Calculations on interstitial O impurity at an asymmetric Σ27 grain boundary in fcc Cu, (1 -4 1)/(-11 -4 5), misorientation 35.4° (site ranked 2 of 91 from the most stable by a learned potential, 1.23 solute atoms per nm²) with DFT (r2SCAN) (remark: not checked against measurements) yield an energy change on moving the solute from its most stable site in bulk Cu to this site (negative if bound) of -1.34 eV.